Calculated properties

Crystal	Symmetry	Method	Result
ordered Sr₀.₅Ca₀.₅ZrO₃	Fm3̄m	MACE-MPA-0 (machine-learned potential)	G_H 84.49 GPa; Hill Young's modulus E_H 215.4 GPa; single-crystal elastic constant C11 322.2 GPa; single-crystal elastic constant C12 77.73 GPa; single-crystal elastic constant C44 65.73 GPa; ν_H 0.275
ordered GaP₀.₈Sb₀.₁As₀.₁	Pm	PBE	formation energy from the elements -0.4 eV per atom